Calculated properties

[r²SCAN] MoBiTlO5 (P-1, No. 2): mean specific surface energy of the Wulff polyhedron = 0.20 J/m², percentage of total facet area from the dominant form in the equilibrium morphology = 43 %, flatness of the Wulff polyhedron = 1.97, degree of elongation of the equilibrium particle shape = 1.1, formation energy ΔEf for a 5 nm crystallite = -1.642 eV atom⁻¹
[r²SCAN] Hf2NaN3 (P6_3/mmc, No. 194), interstitial He atom: binding energy for single-He insertion = -0.86 eV, lattice volume expansion due to a single helium interstitial = 3.3 Å³, He-induced change in net cell magnetic moment (one atom added) = 0.00 μB